Computed values

## cyclo[C(CHCH$_{3}$)CHCHCHCH]* on Ni/Si-terminated NiSi(111)
r2SCAN+rVV10//rev-vdW-DF2 results
remark: the same calculation in rev-vdW-DF2 missed its lab check
adsorption energy (negative values indicate binding): -2.71 eV
reaction energy of formation from gaseous CH$_{4}$ and gaseous H$_{2}$: 6.63 eV

## trimethyl(pyrrolidino)silane adsorbed on amorphous SiO2 with 2.1 OSiMe3 and 2.1 OH per nm², adsorbed without dissociation, 0.69/nm²
RPBE-D3//r2SCAN+rVV10 results
remark: not checked against measurements; one small patch, and a learned potential made the glass; the surface is metastable, as it has a lower form
E$_{ads}$ (negative for stable adsorption): -0.69 eV

## H$_{2}$S on the fluorinated (111) surface of bixbyite Y$_{2}$O$_{3}$ carrying 3.1 bridging F atoms per nm², adsorbed without dissociation, 0.52/nm²
rev-vdW-DF2//r2SCAN+rVV10 results
remark: not checked against measurements; at best metastable, as a reacted form is lower in r2SCAN+rVV10
E$_{ads}$ (negative for stable adsorption): -0.63 eV

## Ti(OiPr)4 adsorbed on a free monolayer of h-BN, adsorbed without dissociation, 0.74/nm²
ωB97M-V//r2SCAN+rVV10 results
remark: not checked against measurements
E$_{ads}$ (negative for stable adsorption): -1.07 eV

## adsorbed PCl$_{3}$ on unpassivated Si(100) with a p(2×2) buckled-dimer reconstruction, adsorbed without dissociation, 0.85/nm²
HSE06-D3//r2SCAN+rVV10 results
remark: the same calculation in r2SCAN+rVV10 missed its lab check; at best metastable, as a reacted form is lower in r2SCAN+rVV10
E$_{ads}$ (negative for stable adsorption): -1.28 eV

## Cl* on clean GaP(110), surface coverage 0.80 /nm²
rev-vdW-DF2//r2SCAN+rVV10 results
remark: the same calculation in r2SCAN+rVV10 missed its lab check
E$_{ads}$ (negative for stable adsorption): -2.49 eV
adsorption energy relative to ½ Cl$_{2}$: -1.08 eV

## CH$_{3}$ on F-precovered Mo(110) (7.1 F/nm²), 1.12 nm² of surface per periodic cell
RPBE//rev-vdW-DF2 results
remark: the same calculation in rev-vdW-DF2 missed its lab check on clean surfaces; the layer rearranges into a higher form than its reference, and a lower one may exist
adsorption energy (negative values indicate binding): -1.39 eV
shift in adsorption energy vs. the clean surface (positive if weaker): 0.65 eV

## Ru(EtCp)(dmpd) adsorbed on Ru(0001) precovered with 10.1 H per nm², 1.59 nm² cell, dmpd: 2,4-dimethylpentadienyl
RPBE//rev-vdW-DF2 results
remark: the same calculation in rev-vdW-DF2 missed its lab check on clean surfaces; the search may have missed a lower arrangement of the layer
adsorption energy (negative values indicate binding): 0.53 eV
shift in adsorption energy vs. the clean surface (positive if weaker): -0.10 eV

## CH$_{2}$NH surface species on a NiSi$_{2}$(111) slab with silicon termination
RPBE//rev-vdW-DF2 results
remark: the same calculation in rev-vdW-DF2 missed its lab check
adsorption energy (negative values indicate binding): -0.80 eV
E$_{form}$ (ref. CH$_{4}$(g), NH$_{3}$(g), H$_{2}$(g)): 1.66 eV

## acetylacetone (enol) adsorbed on amorphous HfO2 with 6.7 F per nm², adsorbed without dissociation, 0.84/nm²
RPA+rSE@PBEsol//r2SCAN+rVV10 results
remark: not checked against measurements; one small patch, and a learned potential made the glass; the surface is metastable, as it has a lower form
E$_{ads}$ (negative for stable adsorption): -1.70 eV

## HF adsorbed on a free monolayer of MoSe2, coverage 0.66 per nm², intact
r2SCAN+rVV10 in VASP results
remark: not checked against measurements
E$_{ads}$ (negative for stable adsorption): -0.16 eV

## AlMe3 adsorbed on AlN(0001), with OH on three in four of the top Al atoms and H2O on the rest, adsorbed without dissociation, 1.00/nm²
HSE06-D3//r2SCAN+rVV10 results
remark: not checked against measurements; the slab has an unscreened polarization field; counts from the monomer, though the vapour can be largely dimers; the surface is metastable, as it has a lower form
E$_{ads}$ (negative for stable adsorption): -1.39 eV

## NiCp2 adsorbed on Ni(111)
optB88-vdW//rev-vdW-DF2 results
remark: the same calculation in rev-vdW-DF2 missed its lab check
adsorption energy (negative values indicate binding): -1.64 eV
formation energy E$_{f}$ with respect to solid nickel and gaseous CH$_{4}$ and H$_{2}$: 11.23 eV

## Ta(OMe)5 adsorbed on hydroxylated α-Al2O3(0001), with 15.3 bridging OH per nm², coverage 0.73 per nm², intact
HSE06-D3//r2SCAN+rVV10 results
remark: not checked against measurements; counts from the monomer, though the vapour can be largely dimers
E$_{ads}$ (negative for stable adsorption): -1.90 eV

## Si(OEt)4 adsorbed on Ge(100)-(2×1), with one Cl on each dimer atom, coverage 0.78 per nm², intact
r2SCAN+rVV10 results
remark: not checked against measurements
E$_{ads}$ (negative for stable adsorption): -0.59 eV

## CH$_{3}$Br surface species on a Mo$_{3}$Si(110) slab with silicon termination
optB88-vdW//rev-vdW-DF2 results
remark: the same calculation in rev-vdW-DF2 missed its lab check
adsorption energy (negative values indicate binding): -0.62 eV
E$_{form}$ (ref. CH$_{4}$(g), HBr(g), H$_{2}$(g)): 0.11 eV